{"formula": "rhombohedral Ga2Al5As7", "sg": "#160", "xc": "PET-OMat-S+D3(BJ) (machine-learned potential)", "remark": "without LO-TO splitting", "highest zone-center phonon frequency [cm⁻¹]": 387}
{"formula": "YAuSSe", "sg": "Cmm2", "xc": "HSE", "remark": "without LO-TO splitting", "highest zone-center phonon frequency [cm⁻¹]": 296}
{"formula": "trigonal Ga4Al2As5Sb", "sg": "#156", "xc": "HSE", "remark": "without LO-TO splitting", "highest zone-center phonon frequency [cm⁻¹]": 386}
{"formula": "tetragonal MoRu3Cu2", "sg": "#123", "xc": "GGA-PBEsol", "remark": "without LO-TO splitting", "highest zone-center phonon frequency [cm⁻¹]": 257}